{"formula": "disordered RuO2 layer on Ru(0001), with 3.8 OH per nm² (a model of ruthenium's native oxide)", "case": "reaction O-H* + Ru(EtCp)2 → O-Ru(EtCp)* + EtCpH (Ru(EtCp)2 = bis(ethylcyclopentadienyl)ruthenium) at a full inhibitor layer of (dimethylamino)trimethylsilane (bound by SiMe3(NMe2) + H* → SiC3H9* + C2H7N; 2.5 per nm²), less one molecule per cell,, surface cell area 1.57 nm², p = 10 Pa", "xc": "transition-state theory on rev-vdW-DF2//r2SCAN+rVV10", "remark": "not checked against measurements; an unconfirmed saddle; its electronic state is in doubt; one patch of a glass that a learned potential made; with estimated vibrations", "log10 of the rate constant of the reaction from the adsorbed state in s⁻¹ (250 °C)": -10.7}